1. Al diffusion along the Σ5 (001) twist grain boundary in fcc Cu: DFT-PBEsol (remark: the same calculation in r2SCAN missed its lab check; may depend on the cell's width) E_m of the Al–vacancy complex on Cu sites, ∥ [-130] 0.32 eV, barrier to aluminum migration by an interstitial or interstitialcy mechanism along [310] 0.51 eV, barrier to aluminum migration by an interstitial or interstitialcy mechanism along [-130] 0.51 eV